Compound; Symmetry; Case; Method; Remark; Calculated bandgap energy [eV]
Fe2Ir; Cmcm; (010) surface, 13.2 Å film; PBEsol+DMFT; not the ground state; 0.00
Ca₂MgNi₂; Immm; -; hybrid DFT (HSE06); -; 0.00
Ni₂Cu₃; C2/m; -; DFT (r2SCAN); -; 0.00
Sr₃CoC₃PN₂; Pm; -; hybrid DFT (HSE06); -; 1.05
RhPdAs; -; slab model of the (101̄0) surface, approximately 11 Å thick, indexed in the unit cell of the ordered structure; HISS; -; 0.00
Sr₂HfBiO₆; P2₁/c; (010)-oriented surface, 6.0 Å thick layer; HSE12+SOC; doubtful: a missing or small moment may come from starting with too little spin, or none; 0.00
LaPdSi; P6₃/mmc; (112̄0)-oriented surface, 4.2 Å thick layer; MS-PBEl; -; 0.00
Zr₂TiAl; Fm3̄m; (110)-oriented surface, 7.2 Å thick layer; HSEsol; -; 0.00
CuIn₂AsTe₂; F222; -; vdW-DF3-opt2; -; 0.00
HfPd₈Al₂; Immm; -; r2SCAN+SOC; -; 0.00
MgCuP; P63mc; -; sX-LDA; -; 0.56
FeNi₆Al; P4/mmm; -; SOGGA11; -; 0.00
ordered CdSn₀.₅Ge₀.₅As₂; I4̄2m; (100)-oriented surface, 14.7 Å thick layer; hybrid DFT (HSE06); -; 0.41
Hf2Ti3Ge4; P21/c; (010) surface, 6.8 Å film; hybrid DFT (HSE06); -; 0.00
Y2Ni2Sn; P2/m; -; hybrid DFT (HSE06); -; 0.00
Zr₃MnAl₃Si₂; P6̄2m; (101̄0)-oriented surface, 22.7 Å thick layer; hybrid DFT (HSE06); -; 0.00